First-principles data

HSE06 on r²SCAN geometries gives an O atom (of a hydroxyl; neighbours Zn at 1.97 Å (which has 4 O), Zn at 2.06 Å (4 O), Ga at 2.10 Å (5 O); H at 0.984 Å; 0.98 Å from the defect) at interstitial H (charge +1; as a hydroxyl; nearest metals Zn at 2.3 Å, Zn at 2.5 Å, Ga at 2.7 Å, Ga at 3.0 Å and In at 3.0 Å) in amorphous InGaZnO4 cooled from the melt at 270 K/ps (remark: such values missed their lab check; a learned potential made the glass; the sign means little, as η is near 1) a ¹⁷O NMR quadrupolar coupling parameter C_Q of -4.38 MHz and a ηQ of 0.92. HSE06 (partly with r²SCAN force constants) + T-matrix and Boltzmann transport predicts that substitutional As on the O site (As(O)) in cassiterite (stannic oxide) (q = +3, As relaxed off-site to a vacancy–interstitial-like geometry, no electron–phonon scattering, isotropic average) (remark: the same calculation in r2SCAN missed its lab check on dopants that give free carriers; the defect's scattering is probably a little low) has a lattice thermal conductivity at room temperature for a defect concentration of 1 × 10¹⁷ cm⁻³ of 47.6 W/m-K, a lattice thermal conductivity at room temperature for a defect concentration of 1 × 10¹⁸ cm⁻³ of 46.8 W/m-K, a lattice thermal conductivity (LTC) with 1 × 10^19 defects/cm^3 at room temperature of 40.4 W/m-K, a 300 K lattice thermal conductivity at a defect density of 1E20 cm-3 of 22.0 W/m-K and a phononic thermal conductivity at room temperature with 1 × 10²¹ defects per cubic centimetre of 7.89 W/m-K.